CuBa₂O₂F₂ (space group I4/mmm); DFT-PBEsol; atomic volume 15.6 Å³/atom
TlLi₂Cl₃ (0 1 0) (space group Immm), film thickness 5.1 Å; DFT-r2SCAN; surface energy 0.12 J m⁻²
Sn₄Ru (space group Ccce); DFT-PBEsol; formation enthalpy -0.12 eV atom⁻¹
AlCr₃Mn₂Se₈ (space group R3̄m), point defect I_Se (next to 3 Cr and 1 Mn), 1/16 substitution; DFT-HSE06; calculated widest band gap in the vicinity of the Fermi level 0.779 eV; calculated occupied-unoccupied gap 0.000 eV; net spin magnetic moment per cell 39 μ_B; max. atomic spin moment m_s 4.471 μ_B
FeNb₂ (space group I4/mcm), point defect Mn_Fe, 1/8 substitution; MS-PBEl; electronic density of states near the Fermi level (within about 0.4 eV) 1.125 states/eV per atom
AgPt₉Ta₂ (space group P4/mmm), point defect V_Pt (q = 0) (site 4 of 4), cell size N_atoms = 24; SCAN+rVV10; electronic density of states near the Fermi level (within about 0.4 eV) 0.402 states/eV per atom
HfBaSe₃ (space group Cmcm); DFT-PBEsol (remark: doubtful: the gap is so narrow that the bands may be inverted); m_h* (harmonic average over directions) 0.702 m_0
GeAs₂Te₄ (space group C2/m); DFT-HSE06; calculated E_gap 0.45 eV
Al₅InN₄As₂ (space group R3), point defect V_As (q = 0) (next to 3 Al and 1 In), cell size N_atoms = 48; DFT-r2SCAN; net spin magnetic moment per cell 1 μ_B; max. atomic spin moment m_s 0.195 μ_B
Au2AgZn4 (space group R-3m), (0001) surface, 13.8 Å film; DFT-HSE06; calculated E_gap 0.00 eV
ZrHf₄C₅ (space group I4/mmm); DFT-r2SCAN; electronic density of states near the Fermi level (within about 0.4 eV) 0.118 states/eV per atom
ScIn2N3 (space group Immm), (010) surface, 7.0 Å film; DFT-HSE06; surface energy 0.95 J m⁻²
lithium bromide (LiBr), (112̄0) slab, roughly 8 Å in thickness, outermost Br sites occupied by I; PBEsol+D3(BJ); IP 6.79 eV
WSSe (space group P-6m2), Br substituting for S, 1 in 8; HSE06+D3(BJ) (remark: doubtful: it includes the strain energy of another functional's geometry); substitution energy E_sub 2.26 eV
Ni2In3 (space group P-3m1), Ir substituting for Ni, 1 in 12; DFT-PBEsol; electronic density of states near the Fermi level (within about 0.4 eV) 0.355 states/eV per atom
uranyl metaborate (UB₂O₆) (space group C2/c), free-standing 2D crystal, 2-layer; PBEsol+U+D4 (remark: doubtful: the result may have an error that comes from the set-up or the analysis); m_h* (harmonic average over directions) 1.184 m_0